DFT results

adsorbate-free (111) surface of CoSi<sub>2</sub> with Si/Co/Si as its top three atomic layers, surface Co atom (bonded to 7 Si, and to I and Ti of the adsorbate; 0.4 Å below the adsorbate-free surface's top heavy atom; one of 2 alike) beside reacted TiI4 (split into I3Ti (on Co and Si) and I (on Co and Si)), θ = 0.91 nm⁻² / r²SCAN on r²SCAN+rVV10 geometries (remark: other products may be lower) / net Bader charge of the cobalt atom in the ground state -0.84 e / Bader charge of Co with the core hole (hole charge included) -0.57 e
interstitial Co in amorphous Sc<sub>2</sub>O<sub>3</sub>, in the -1 charge state, mean over the most stable site of each cell / DFT-r2SCAN (remark: a learned potential made the glass) / Bader partial charge of cobalt -0.07 e / net spin magnetization 0.0 μB
an extra Co atom in amorphous Na2Si2O5, charge 0, mean over cells / DFT-r2SCAN (remark: a learned potential made the glass) / atoms-in-molecules charge of Co in the pre-migration state 0.34 e / net spin moment at the start of migration 1 μB / first-neighbor distance of Co at the starting point of the migration path 1.83 Å / E<sub>strain</sub>(IS) of the amorphous host, migration 3.44 eV